DFT results

Formula, Space group, System, Functional, Remark, Result
CaV2O5, P21/m, "H substituting for O (next to 3 V), 1 in 20", HSE06, -, lattice parameter along the a axis 3.548 Å; cell length b 11.33 Å; unit-cell parameter c 5.022 Å; average distance from the dopant site to its 3 nearest neighbors 1.963 Å; ΔV/V (per-atom volumes) 0.032 %
Mg₄Pd₉AuP₄ (magnesium palladium gold phosphide), Cm, near pair, r2SCAN, -, density of states N(E) averaged over approximately E_F ± 0.4 eV 0.236 states/eV per atom
In₃AsS₃, Cm, "(010) face, 4.0 Å thick", rMS-RPBEl, doubtful, electron affinity χ 4.04 eV
SnSi4C3Ge2, Imm2, "sheet, 2 layers", rev-vdW-DF2, doubtful: two programs disagree under rev-vdW-DF2, cleavage energy E_cl 0.29 J/m²